At the DFT-r2SCAN level, Al₂Mo₃Si₄ in C2, monoclinic shows a density of states within about 0.2 eV of the Fermi level of 0.467 states/eV per atom.